According to r2SCAN, AlMg (I41/a) has an imaginary part of the dielectric constant due to interband transitions at 3 eV of 9.8 and an imaginary part of the dielectric constant due to interband transitions at 5 eV of 1.7.
According to r2SCAN+U+rVV10, Mn2Tl3Cl2F5 (I4/mmm) has a valence-band separation Ev1 − Ev2 within the VBM spin channel of 0.00 eV.